With rev-vdW-DF2, we obtain for NO adsorbed on Rh(111) precovered with 1.3 hfac per nm² (1.57 nm² cell, hfac: hexafluoroacetylacetonate) a shortest bond from adsorbate N to surface Rh of 2.02 Å and a N-O bond length within the adsorbate of 1.21 Å.